Relaxed structures from a DFT study of a free-standing (100) film of 7 cation layers cut from rock salt (Fm-3m) MgO; 3×3 cell, bare, doped with 1 Sr for Mg per 79 Å² cell

They can include metastable forms, forms that only their symmetry keeps from distorting, and reference structures, such as a clean host or a free molecule. Many lattices were held, and may come from another functional. Learned potentials proposed many of the starting structures, and made any amorphous part.

A film (62 Mg, 63 O and 1 Sr atoms), relaxed in r2SCAN+rVV10:
126
Lattice="8.8817 0 0 0 8.8817 0 0 0 27.5" pbc="T T F"
Mg 1.479 1.478 7.042
Mg 4.439 1.478 7.042
Mg 7.4 1.478 7.042
O 2.959 2.958 6.999
O 5.92 2.958 6.999
O 8.88 2.958 6.999
Mg 1.479 4.438 7.042
Mg 4.439 4.438 7.042
Mg 7.4 4.438 7.042
O 2.959 5.918 6.999
O 5.92 5.918 6.999
O 8.88 5.918 6.999
Mg 1.479 7.399 7.042
Mg 4.439 7.399 7.042
Mg 7.4 7.399 7.042
O 2.959 8.879 6.999
O 5.92 8.879 6.999
O 8.88 8.879 6.999
O 1.479 1.478 9.12
O 4.44 1.478 9.121
O 7.401 1.478 9.121
Mg 2.96 2.958 9.113
Mg 5.92 2.958 9.113
Mg 8.881 2.958 9.113
O 1.479 4.438 9.12
O 4.44 4.438 9.121
O 7.401 4.438 9.121
Mg -0.001 5.919 9.113
Mg 2.96 5.919 9.113
Mg 5.92 5.919 9.113
O 1.479 7.399 9.12
O 4.44 7.399 9.12
O 7.401 7.399 9.12
Mg -0.001 8.879 9.113
Mg 2.96 8.879 9.113
Mg 5.92 8.879 9.113
Mg 1.48 1.478 11.212
Mg 4.441 1.478 11.212
Mg 7.402 1.478 11.212
O 0 2.958 11.211
O 2.96 2.958 11.211
O 5.921 2.958 11.211
Mg 1.48 4.439 11.212
Mg 4.441 4.439 11.212
Mg 7.402 4.439 11.212
O 0 5.919 11.211
O 2.96 5.919 11.211
O 5.921 5.919 11.211
Mg 1.48 7.399 11.212
Mg 4.44 7.399 11.212
Mg 7.402 7.399 11.212
O 0 8.879 11.211
O 2.96 8.879 11.211
O 5.921 8.879 11.211
O 1.481 1.478 13.306
O 4.441 1.478 13.306
O 7.403 1.478 13.306
Mg 0.002 2.958 13.305
Mg 2.961 2.958 13.305
Mg 5.922 2.958 13.305
O 1.481 4.439 13.306
O 4.442 4.439 13.306
O 7.403 4.439 13.306
Mg 0.002 5.92 13.307
Mg 2.961 5.92 13.307
Mg 5.922 5.92 13.305
O 1.481 7.399 13.306
O 4.442 7.399 13.306
O 7.403 7.399 13.306
Mg 0.002 8.879 13.307
Mg 2.961 8.879 13.307
Mg 5.922 8.878 13.305
O 0 0 15.403
O 2.964 0 15.403
Mg 1.482 1.471 15.4
Mg 4.438 1.474 15.397
Mg 7.408 1.474 15.397
O 0.005 2.959 15.401
O 2.959 2.959 15.401
O 5.923 2.958 15.394
Mg 1.482 4.446 15.4
Mg 4.438 4.443 15.397
Mg 7.408 4.443 15.397
O 0 5.917 15.403
O 2.964 5.917 15.403
O 5.923 5.922 15.401
Mg 1.482 7.399 15.408
Mg 4.436 7.399 15.4
Mg 7.41 7.399 15.4
O 5.923 8.876 15.401
Mg 5.924 0.008 17.481
O 1.483 1.475 17.498
O 4.446 1.48 17.485
O 7.402 1.48 17.485
Mg 2.973 2.958 17.481
Mg 5.924 2.958 17.471
Mg 8.874 2.958 17.481
O 1.483 4.441 17.499
O 4.446 4.436 17.485
O 7.402 4.436 17.485
Mg 0.026 5.943 17.53
Mg 2.939 5.943 17.53
Mg 5.924 5.909 17.481
O 1.483 7.399 17.476
O 4.441 7.399 17.499
O 7.406 7.399 17.499
Mg 0.027 8.855 17.53
Mg 2.939 8.855 17.53
Mg 1.483 1.519 19.531
Mg 1.483 4.395 19.532
Mg 4.486 7.398 19.531
Mg 7.362 7.398 19.531
Mg 4.462 1.496 19.556
Mg 7.386 1.496 19.556
O 0.002 2.957 19.602
O 2.964 2.957 19.602
O 5.924 2.958 19.618
Mg 4.463 4.419 19.556
Mg 7.385 4.419 19.556
O 5.924 5.918 19.602
O 5.924 8.879 19.602
O 3.047 0.081 19.677
O 8.8 0.081 19.677
O 3.048 5.834 19.678
O 8.8 5.834 19.678
Sr 1.483 7.398 20.501

A film (62 Mg, 63 O and 1 Sr atoms), relaxed in r2SCAN+rVV10:
126
Lattice="8.8817 0 0 0 8.8817 0 0 0 27" pbc="T T F"
Mg 1.481 1.479 7.038
Mg 4.442 1.479 7.037
Mg 7.403 1.479 7.038
O 0.001 2.96 6.996
O 2.962 2.96 6.995
O 5.922 2.96 6.995
Mg 1.481 4.44 7.039
Mg 4.442 4.44 7.038
Mg 7.402 4.44 7.039
O 0.001 5.92 6.996
O 2.962 5.92 6.996
O 5.922 5.92 6.996
Mg 1.481 7.4 7.039
Mg 4.442 7.4 7.038
Mg 7.402 7.4 7.039
O 0.001 8.881 6.996
O 2.962 8.881 6.995
O 5.922 8.881 6.995
Mg 0.001 -0.001 9.111
Mg 2.962 -0.001 9.11
Mg 5.922 -0.001 9.11
O 1.481 1.479 9.118
O 4.442 1.479 9.115
O 7.402 1.479 9.118
Mg 0.001 2.959 9.111
Mg 2.962 2.959 9.11
Mg 5.922 2.959 9.11
O 1.481 4.44 9.118
O 4.442 4.44 9.118
O 7.402 4.44 9.118
Mg 0.001 5.92 9.111
Mg 2.962 5.92 9.111
Mg 5.922 5.92 9.111
O 1.481 7.401 9.118
O 4.442 7.4 9.118
O 7.402 7.401 9.118
O 0.001 0 11.211
O 2.963 0 11.208
O 5.921 0 11.208
Mg 1.481 1.479 11.212
Mg 4.442 1.479 11.206
Mg 7.403 1.479 11.212
O 0.001 2.959 11.211
O 2.963 2.958 11.208
O 5.921 2.958 11.208
Mg 1.484 4.437 11.21
Mg 4.442 4.44 11.212
Mg 7.4 4.437 11.21
O 0.001 5.92 11.208
O 2.963 5.92 11.211
O 5.921 5.92 11.211
Mg 1.484 7.403 11.21
Mg 4.442 7.4 11.212
Mg 7.4 7.403 11.21
Mg 0.002 0 13.309
Mg 2.966 0.003 13.304
Mg 5.919 0.003 13.304
O 1.479 1.479 13.314
O 4.442 1.479 13.295
O 7.405 1.479 13.314
Mg 0.002 2.959 13.309
Mg 2.966 2.956 13.304
Mg 5.919 2.956 13.304
O 1.492 4.43 13.3
O 4.442 4.442 13.314
O 7.393 4.43 13.3
Mg 0.002 5.92 13.284
Mg 2.963 5.92 13.309
Mg 5.922 5.92 13.309
O 1.492 7.41 13.3
O 4.442 7.398 13.314
O 7.393 7.41 13.3
O 0.002 5.92 15.285
O 2.976 0.012 15.403
O 5.91 0.012 15.403
Mg 1.49 1.479 15.419
Mg 4.443 1.479 15.39
Mg 7.396 1.479 15.419
O 2.976 2.947 15.402
O 5.91 2.947 15.402
O 0.002 2.962 15.426
Mg 1.505 4.418 15.393
Mg 4.443 4.432 15.419
Mg 7.381 4.418 15.392
O 2.961 5.92 15.426
O 5.925 5.92 15.426
Mg 1.505 7.423 15.392
Mg 4.443 7.408 15.419
Mg 7.381 7.423 15.393
O 0.002 8.879 15.426
Mg 0.002 0.038 17.539
Mg 2.992 0.028 17.538
Mg 5.895 0.028 17.538
O 1.49 1.479 17.531
O 4.443 1.479 17.542
O 7.397 1.479 17.531
Mg 0.002 2.921 17.539
Mg 2.992 2.93 17.538
Mg 5.895 2.931 17.538
O 1.61 4.313 17.542
O 7.277 4.313 17.542
O 4.443 4.433 17.531
Mg 3.002 5.92 17.539
Mg 5.885 5.92 17.539
O 4.443 7.408 17.532
O 1.61 7.528 17.542
O 7.277 7.527 17.542
Sr 0.003 5.92 17.633
Mg 1.491 1.479 19.614
Mg 7.396 1.479 19.614
Mg 4.443 4.432 19.614
Mg 4.443 7.409 19.614
O 0.003 0 19.66
O 2.977 0.013 19.707
O 5.91 0.013 19.708
Mg 4.443 1.479 19.678
O 2.977 2.946 19.707
O 5.909 2.946 19.707
O 0.002 2.959 19.66
Mg 1.521 4.402 19.72
Mg 7.366 4.402 19.72
O 2.964 5.92 19.66
O 5.923 5.92 19.66
Mg 1.521 7.438 19.72
Mg 7.366 7.439 19.72
O 0.003 5.92 20.005

A film (62 Mg, 63 O and 1 Sr atoms), relaxed in r2SCAN+rVV10:
126
Lattice="8.8817 0 0 0 8.8817 0 0 0 26.7" pbc="T T F"
O 2.958 0.005 6.981
O 5.92 0.005 6.99
O 8.877 0.005 6.99
Mg 1.472 1.49 7.029
Mg 4.443 1.49 7.029
Mg 7.399 1.484 7.037
O 2.958 2.967 6.991
O 5.92 2.967 6.986
O 8.877 2.967 6.986
Mg 1.478 4.446 7.037
Mg 4.437 4.446 7.037
Mg 7.399 4.446 7.023
O 2.958 5.924 6.99
O 5.92 5.924 6.986
O 8.877 5.924 6.986
Mg 1.472 7.401 7.029
Mg 4.443 7.401 7.029
Mg 7.399 7.407 7.037
Mg 2.958 0.005 9.066
Mg 5.92 0.005 9.11
Mg 8.878 0.005 9.11
O 1.465 1.498 9.102
O 4.451 1.498 9.102
O 7.399 1.483 9.123
Mg 2.958 2.967 9.11
Mg 5.924 2.971 9.103
Mg 8.874 2.971 9.103
O 1.48 4.446 9.123
O 4.436 4.446 9.123
O 7.399 4.446 9.102
Mg 2.958 5.924 9.11
Mg 5.924 5.921 9.103
Mg 8.874 5.921 9.103
O 1.465 7.393 9.102
O 4.451 7.393 9.102
O 7.399 7.409 9.123
O 2.958 0.006 11.046
O 0.001 0.005 11.232
O 5.916 0.005 11.232
Mg 1.45 1.514 11.189
Mg 4.467 1.514 11.189
Mg 7.399 1.494 11.229
O 2.958 2.963 11.232
O 5.933 2.98 11.208
O 8.865 2.98 11.208
Mg 1.47 4.446 11.229
Mg 4.447 4.446 11.23
Mg 7.399 4.446 11.199
O 2.958 5.93 11.232
O 5.933 5.912 11.208
O 8.866 5.912 11.208
Mg 1.45 7.378 11.189
Mg 4.467 7.378 11.189
Mg 7.399 7.398 11.23
Sr 2.959 0.006 13.35
Mg 8.836 0.006 13.35
O 7.399 1.491 13.35
O 1.349 1.615 13.35
Mg 2.958 3.01 13.35
Mg 5.949 2.996 13.35
Mg 8.849 2.997 13.35
O 1.473 4.447 13.35
O 4.444 4.446 13.35
O 7.399 4.447 13.35
Mg 2.959 5.884 13.35
Mg 5.949 5.897 13.35
Mg 8.85 5.897 13.35
O 1.349 7.278 13.35
O 4.568 7.278 13.35
O 7.4 7.402 13.35
Mg 5.962 0.006 13.35
O 4.568 1.615 13.35
O 0.002 0.005 15.467
O 5.917 0.005 15.468
Mg 1.451 1.514 15.511
Mg 4.468 1.514 15.511
Mg 7.4 1.494 15.47
O 2.959 2.963 15.468
O 5.934 2.98 15.492
O 8.866 2.98 15.492
Mg 1.471 4.446 15.47
Mg 4.448 4.446 15.47
Mg 7.4 4.446 15.5
O 2.959 5.93 15.468
O 5.934 5.913 15.492
O 8.867 5.913 15.492
Mg 1.451 7.379 15.511
Mg 4.468 7.379 15.511
Mg 7.4 7.398 15.47
O 2.959 0.006 15.654
Mg 2.96 0.005 17.634
Mg 5.922 0.005 17.59
Mg 8.88 0.005 17.59
O 1.466 1.499 17.598
O 4.453 1.498 17.598
O 7.401 1.483 17.577
Mg 2.96 2.967 17.59
Mg 5.926 2.971 17.597
Mg 8.876 2.971 17.597
O 1.482 4.446 17.577
O 4.438 4.446 17.577
O 7.401 4.446 17.598
Mg 2.96 5.925 17.59
Mg 5.926 5.921 17.597
Mg 8.876 5.921 17.597
O 1.467 7.394 17.598
O 4.453 7.394 17.598
O 7.401 7.409 17.577
O 2.96 0.005 19.719
O 5.922 0.005 19.71
O 8.879 0.005 19.71
Mg 1.475 1.491 19.671
Mg 4.445 1.49 19.671
Mg 7.401 1.485 19.663
O 2.96 2.967 19.709
O 5.922 2.968 19.714
O 8.879 2.968 19.714
Mg 1.481 4.446 19.663
Mg 4.44 4.446 19.663
Mg 7.401 4.446 19.677
O 2.96 5.925 19.71
O 5.923 5.924 19.714
O 8.879 5.925 19.714
Mg 1.475 7.402 19.671
Mg 4.445 7.401 19.671
Mg 7.401 7.407 19.663
